According to r2SCAN+rVV10, Ag2TeCl6 (space group P-31m) has an E_f of -0.7 eV atom⁻¹. According to r2SCAN+rVV10, brannerite-type magnesium metavanadate has an E_f of -2.7 eV atom⁻¹. Experimentally, MgV2O6 (C2/m) has a formation enthalpy of -2200.5 kJ/mol (298 K). According to r2SCAN, Mg2HgF6 (space group Pnma) has an E_f of -3.1 eV atom⁻¹. According to r2SCAN+D3, ScAl2SbTe6 (space group Pm) has an E_f of -0.6 eV atom⁻¹.